First-principles data

| compound | symmetry | system | functional | remark | O 1s core-level shift relative to the same site in the perfect crystal [eV] | O 1s core-level shift with respect to the site-averaged pristine bulk value [eV] |
|---|---|---|---|---|---|---|
| indium gallium zinc oxide | P2/m | F–Mg defect pair (F<sub>i</sub>–Mg<sub>Zn</sub>), Ga and Zn ordered in rows, charge -1, atom: O with 2 Ga at 1.81 to 2.02 Å, 1 Mg at 2.06 Å, 1 Zn at 2.09 Å and 1 F at 2.37 Å, 2.1 Å from the defect | PBEsol ΔSCF on r2SCAN geometries | such values missed their lab check | -0.78 | -0.69 |